Mg$_{2}$Ba$_{2}$Sb$_{3}$ (C2/m), +1% uniaxial strain parallel to [001]; DFT-PBEsol; theoretical bandgap 0.23 eV